{"compound": "Ta3NbOs2", "space_group": "Cmmm", "method": "r2SCAN", "real relative permittivity (n² − k²) at 633 nm": 8.1, "imaginary relative permittivity (2nk) at 633 nm": 35}
{"compound": "Au8Ir", "space_group": "I4/mmm, No. 139", "method": "r2SCAN", "real relative permittivity (n² − k²) at 633 nm": -13, "imaginary relative permittivity (2nk) at 633 nm": 16}
{"compound": "GaZn2Y", "space_group": "P63/mmc, No. 194", "method": "r2SCAN", "real relative permittivity (n² − k²) at 633 nm": 4.4, "imaginary relative permittivity (2nk) at 633 nm": 44}
{"compound": "Ga4Cu4Ba", "space_group": "I4/m, No. 87", "method": "r2SCAN", "real relative permittivity (n² − k²) at 633 nm": -3.0, "imaginary relative permittivity (2nk) at 633 nm": 30}
{"compound": "Sc4TeS2", "space_group": "Cmcm", "method": "r2SCAN", "real relative permittivity (n² − k²) at 633 nm": -4.3, "imaginary relative permittivity (2nk) at 633 nm": 14}
{"compound": "Ga14AgMg", "space_group": "P4/mmm, No. 123", "method": "r2SCAN", "real relative permittivity (n² − k²) at 633 nm": -55, "imaginary relative permittivity (2nk) at 633 nm": 21}
{"compound": "TlDy", "space_group": "Pm-3m, No. 221", "method": "r2SCAN", "real relative permittivity (n² − k²) at 633 nm": -5.8, "imaginary relative permittivity (2nk) at 633 nm": 26}
{"compound": "La2PtAl3", "space_group": "P63/mmc", "method": "r2SCAN", "real relative permittivity (n² − k²) at 633 nm": 1.7, "imaginary relative permittivity (2nk) at 633 nm": 25}
{"compound": "Cu4Hf2YSi4", "space_group": "Immm, No. 71", "method": "r2SCAN", "real relative permittivity (n² − k²) at 633 nm": 8.0, "imaginary relative permittivity (2nk) at 633 nm": 25}
{"compound": "CuRu5Ta2B2", "space_group": "P4/mbm, No. 127", "method": "r2SCAN", "real relative permittivity (n² − k²) at 633 nm": 12, "imaginary relative permittivity (2nk) at 633 nm": 26}
{"compound": "AgZrMg4", "space_group": "P4/mmm, No. 123", "method": "r2SCAN", "real relative permittivity (n² − k²) at 633 nm": -4.6, "imaginary relative permittivity (2nk) at 633 nm": 27}
{"compound": "RuTaSrAs2", "space_group": "I-4m2, No. 119", "method": "r2SCAN", "real relative permittivity (n² − k²) at 633 nm": 6.3, "imaginary relative permittivity (2nk) at 633 nm": 10}